Calculated properties

crystal; space group; system; method; remark; result
one Pt atom on substrate-free graphene with a hexagonal six-atom vacancy whose 6 undercoordinated edge atoms are exchanged for O; -; at its landing site; r2SCAN+rVV10; -; "net atomic charge of Pt from Bader analysis -0.07 e; local magnetic moment on the Pt atom from Hirshfeld partitioning 0.00 Bohr magnetons; total magnetic moment 0 Bohr magnetons; shortest Pt–C interatomic distance 2.01 angstrom"
bare ruthenium(0001) versus amorphous HfO₂, OH coverage 6.7 nm⁻²; -; initial uptake of dicarbonyl(cyclopentadienyl)(ethyl)ruthenium with no inhibitor, P_prec = 10 Pa; transition-state theory on optB88-vdW//r2SCAN+rVV10 (no better than guessing on published processes); "r2SCAN+rVV10 missed its lab check on sticking probabilities; first steps on ideal surfaces, not a film's selectivity; one patch of a glass that a learned potential made; this approach missed its lab check on selectivity; uptake on HfO2 may be too high; uptake on Ru(0001) may be too high"; "log10 of the ratio of the uptake rate on Ru(0001) to that on HfO₂ at 150 °C 8.5; log10 of the ratio of the uptake rate on Ru(0001) to that on HfO₂ at 250 °C 8.0; log10 of the ratio of the uptake rate on Ru(0001) to that on HfO₂ at 350 °C 7.7"
polar orthorhombic (Pca21) Hf₀.₅Zr₀.₅O₂ with Gd on 6.25% of the cation sites and compensating vacancies on 1.56% of the O sites; -; (001)-oriented film at +1% epitaxial strain, biaxial, one Hf₁₅Zr₁₅Gd₂O₆₃ special quasirandom structure, uniform switching in which polar layers become spacers and vice versa; HSE06 on r2SCAN+rVV10 geometries; 4f levels left out; calculated band gap (at the transition state) 4.91 eV
amorphous layers of HfO₂ and SiO₂ between TiN(001) contacts with 1.7 × 10¹⁴ cm⁻² of additional oxygen; -; "O vacancy (4.5 Å into the amorphous HfO2 from the electrode's outer plane; nearest its centre are Hf at 2.0 Å, Hf at 2.1 Å and Hf at 2.1 Å) in a stack"; PBEsol on r2SCAN geometries; "atoms' shifts narrowly missed their lab check; one small model of the interface; a lower structure may be missing"; "defect-induced initial-state O 1s core-level shift for one atom 2.8 Å from the defect center 0.06 eV; change in O 1s binding energy on introducing the defect (initial-state model, single atom, lower in value of 2 kinds of site 2.9 Å from the defect centre) 0.04 eV; defect-induced O 1s XPS binding energy shift in the initial-state approximation for the one atom of the higher-valued of 2 types located 2.9 Å from the center of the defect 0.10 eV; defect-induced initial-state O 1s core-level shift for one atom 3.0 Å from the defect center 0.01 eV; defect-induced initial-state O 1s core-level shift for one atom 3.1 Å from the defect center 0.02 eV; defect-induced initial-state O 1s core-level shift for one atom 3.2 Å from the defect center -0.04 eV"
wurtzite Al0.75Sc0.25N with In on 16.7% of the cation sites; -; stress-free, one quasi-random Al28Sc12In8N48 cell; r2SCAN+rVV10; -; "average Born effective charge of Al perpendicular to the c axis 2.63 e; average cc component of the Born effective charge tensor of Al 2.72 e; average Born effective charge of In perpendicular to the c axis 2.72 e; average cc component of the Born effective charge tensor of In 2.91 e; average Born effective charge of Sc perpendicular to the c axis 2.99 e; average cc component of the Born effective charge tensor of Sc 3.27 e"
amorphous indium-gallium oxide (3:1 In:Ga); -; O atom (neighbours In at 2.13 Å (which has 6 O), In at 2.16 Å (6 O), In at 2.16 Å (6 O), In at 2.18 Å (6 O)), sample 1, generated by quenching, no defect introduced; r2SCAN; "not checked against measurements; a learned potential made the glass"; initial-state O 1s binding energy relative to the average for oxygen in the defect-free film 0.28 eV
zinc-blende GaAs; F-43m; Li on Ga's site, charge -2; r2SCAN; "such values missed their lab check, which had only other elements; one k-point can split like atoms by about 0.3 eV"; mean initial-state Ga 2p binding energy shift of 11 atoms at 4.0 Å from the defect centre, relative to the pristine crystal -0.56 eV
Hf₂Si; I4/mcm, No. 140; structure optimized with r2SCAN; PBEsol; -; "ρ₀λ product along a (constant mean free path approximation) 29.9 ×10⁻¹⁶ Ω m²; c-axis ρ₀λ figure of merit in the constant-mean-free-path approximation 11.0 ×10⁻¹⁶ Ω m²; constant-mean-free-path ρλ (harmonic mean over the three principal axes) 19.0 ×10⁻¹⁶ Ω m²"
decomposition of adsorbed Al(CH₃CH(CH₂)CH₃)3Cl to adsorbed Al(CH₃CH(CH₂)CH₃)2Cl and adsorbed CH₃CH(CH₂)CH₃ on CoAl(110) terminated by both Al and Co; -; -; optB88-vdW//rev-vdW-DF2; this method puts whole depositions too far uphill; Δ_rE for separately adsorbed species -0.83 eV
cyclo[CH(SiCl)CHCHCHCH]* on Co/Si-terminated CoSi(100); -; -; rev-vdW-DF2; -; "net adsorbate charge (Bader partitioning of the electron density) -0.11 e; ΔΦ (after minus before adsorption) at one adsorbate per 1.17 nm² -0.35 eV; largest harmonic frequency of the adsorbed species 3124 cm-1"
vapor-phase ligand metathesis of Si(CH₃)₄ with SiH₂Cl₂ giving SiCl(CH₃)₃ and SiH₂ClCH₃; -; -; CCSD(T)//ωB97X-D3(BJ); not checked against measurements; enthalpy of the singlet transition state relative to the separated reactants at 298 K 236.2 kJ/mol
gas-phase dissociative ionization e⁻ + SnH2(NMe2)2 → SnH(NMe2)2⁺ + H + 2 e⁻; -; -; r2SCAN-D4//ωB97X-D3(BJ); not checked against measurements; 0 K thermochemical threshold energy 9.17 eV
reaction MoO(acac)2* → Mo(acac)2* + O* on Mo(321); -; acac: acetylacetonate; RPBE//rev-vdW-DF2; this method puts whole depositions too far uphill; Δ_rE for separately adsorbed species -0.15 eV
bimolecular oxidative-addition reaction between Ru(CO)₃(g) and SiH₄(g) producing RuH(SiH₃)(CO)₃(g); -; -; ωB97X-D3(BJ); -; Ru Hirshfeld charge (product) 0.18 e
bare tungsten(110) versus amorphous SiO₂, OH coverage 4.1 nm⁻²; -; "initial uptake of HfCl4 after the inhibitor bis(dimethylamino)dimethylsilane (100 Pa; a layer with a one-molecule gap in each cell wherever it stays), P_prec = 10 Pa"; transition-state theory on r2SCAN+rVV10 (no better than guessing on published processes); "this method missed its lab check on sticking probabilities; first steps on ideal surfaces, not a film's selectivity; one patch of a glass that a learned potential made; the slab has a lower form; this approach missed its lab check on selectivity; uptake on SiO2 may be too high; uptake on W(110) may be too high"; "log10 of the ratio of the uptake rate on W(110) to that on SiO₂ at 150 °C 0.1; log10 of the ratio of the uptake rate on W(110) to that on SiO₂ at 250 °C 0.5; log10 of the ratio of the uptake rate on W(110) to that on SiO₂ at 350 °C 1.1"
Mn adatom on free-standing 1L 1H-WS₂ with a V_W + 3V_S defect complex of adjacent sites, cut from the upper face; -; adsorbed from above; r2SCAN+rVV10; -; "net atomic charge of Mn from Bader analysis 0.84 e; local magnetic moment on the Mn atom from Hirshfeld partitioning 3.16 Bohr magnetons; total magnetic moment 1 Bohr magnetons; shortest Mn–S interatomic distance 2.27 angstrom; shortest Mn–W interatomic distance 3.05 angstrom"
the gas-phase dissociation SiF2(NHMe)⁺ → SiF(NHMe)⁺ + F; -; -; ωB97M-V//ωB97X-D3(BJ); not checked against measurements; dissociation energy at 0 K 6.25 eV
gaseous GaH⁻; -; doublet, anion of: gallium monohydride; ωB97X-D3(BJ); more diffuse functions might bind the anion more; "Hirshfeld charge on Ga -0.72 e; Hirshfeld charge on H -0.28 e; Ga Hirshfeld spin population 0.96; H Hirshfeld spin population 0.04"
4H-SiC; P6₃mc, No. 186; Ni dopant on a C site, 1×10²⁰ cm⁻³ neutral defects on carbon k sites in 4H, averaged over crystal directions; HSE06 (partly with r2SCAN force constants) + T-matrix and Boltzmann transport; "the same calculation in r2SCAN missed its lab check; from a small supercell, whose images affect the defect strongly"; "k_L (T = 300 K, boundary scattering length 20 nm) 22.1 W/m·K; k_L (T = 300 K, boundary scattering length 100 nm) 40.5 W/m·K; k_L (T = 300 K, boundary scattering length 1000 nm) 59.5 W/m·K"
the reactant complex of the gas-phase abstraction Cu(acac)2 + CH3 → Cu(CH3C(O)CHC(CH2)O)(acac) + CH4; -; "triplet; acac: acetylacetonate"; ωB97X-D3(BJ); -; "scissile C–H bond distance 1.10 angstrom; bond order (Mayer) of the C–H bond broken on going from reactants to products 0.95; C–H distance (bond formed in the reaction) 4.56 angstrom; C-H Mayer bond order (bond formed by the reaction) 0.00"
Al(N(CH₃)₂)F* and F* formation from Al(N(CH₃)₂)F₂* on the IrAl(110) surface terminated by aluminum and iridium; -; -; optB88-vdW//rev-vdW-DF2; the same calculation in rev-vdW-DF2 missed its lab check; "forward barrier E_a,fwd, referenced to the adsorbed reactant 0.90 eV; E_TS relative to the gas-phase reactant -1.83 eV"
splitting of adsorbed BH₂N(C(CH₃)(NCH₃))(CH₃) into surface-bound BH₂ and N,N'-dimethylacetamidinate fragments on the (10-15) face of ruthenium; -; Me-amd: N,N'-dimethylacetamidinate; harmonic transition-state theory on rev-vdW-DF2; this method missed its lab check on barriers; "log₁₀ of the forward rate constant k_f (s⁻¹) at 200 °C 5.2; log₁₀ of the forward rate constant k_f (s⁻¹) at 300 °C 6.8; log₁₀ of the forward rate constant k_f (s⁻¹) at 400 °C 7.8; common logarithm of the rate constant of the back reaction in s⁻¹ per site, at 300 °C and unit coverages 2.4; log₁₀ of the surface reaction probability per collision from the gas phase at 300 °C 0.0"
wz-GaN:Zn,Si with 16.7% Zn and 16.7% Si as percentages of all cation sites; -; (0001) film, +2% epitaxial strain, one Ga₃₂Zn₈Si₈N₄₈ SQS supercell; r2SCAN+rVV10; -; "volume/cation 22.66 Å^3; lattice constant ratio (c/a) 1.581; mean wurtzite u value 0.3810; average in-plane normal stress, (σ_1 + σ_2)/2, tension positive 8.1 GPa"
monoclinic ZrO2; P21/c; vacancy of Zr, charge -3, spin 1/2, about C1 symmetry, nucleus: Zr with 7 O at 1.92 to 2.32 Å, 2.12 Å from the atom with the most spin; PBEsol on HSE06 geometries; this charge is never the stable one; "⁹¹Zr quadrupole coupling constant C_Q -31.4 MHz; N↑ − N↓ in the atom's Voronoi cell -0.011 electrons"